r²SCAN+U+rVV10 run on CuPd(HCO3)(NO3)3 (space group P21, #4) finished: energy above the convex hull of competing phases = 43 meV per atom